Simulation summary

[DFT-PBEsol] Ag4Al3 (space group R3), neutral Ag vacancy (site 1 of 2), 28-atom cell, Ag-rich: energy of formation = 0.77 eV
[r2SCAN+rVV10] GeO (space group Pca21): lattice constant a = 5.050 Å, lattice parameter b = 5.238 Å, lattice constant c = 4.742 Å, mass per unit volume = 4.693 g/cm3, ⟨dNN⟩ = 1.923 Å, average distance from Ge to its 3 nearest neighbors = 1.939 Å